First-principles data

When CHC on I/Rh(111) at an I precoverage of 4.0 atoms/nm² (1.01 nm² cell) is calculated with optB88-vdW//rev-vdW-DF2 (remark: the same calculation in rev-vdW-DF2 missed its lab check on clean surfaces), the formation energy relative to CH4(g) and H2(g) is 3.19 eV and the weakening of adsorption relative to the clean surface (positive if weaker) is 0.62 eV.
When breakdown of CHCO already adsorbed on nickel (111) into CH* and CO* is calculated with harmonic transition-state theory on optB88-vdW//rev-vdW-DF2 (remark: the same calculation in rev-vdW-DF2 missed its lab check on barriers), the log10 of the rate constant of the forward reaction in s⁻¹ at 200 °C is 10.3, the log10 of the rate constant of the forward reaction in s⁻¹ at 300 °C is 10.9, the log10 of the rate constant of the forward reaction in s⁻¹ at 400 °C is 11.2 and the log10 of the reverse rate constant in s⁻¹ at 300 °C, per site at unit coverages is 2.7.